VMoNi$_{14}$ (Imm2) | SevenNet-l3i5 (machine-learned potential) | polycrystalline transverse sound velocity 2.723 km/s | θ$_{D}$ from the mean sound velocity 409.7 K
K$_{2}$PdS$_{2}$, (100) film, thickness ≈ 9 Å | HSE12s | calculated energy band gap 0.0 eV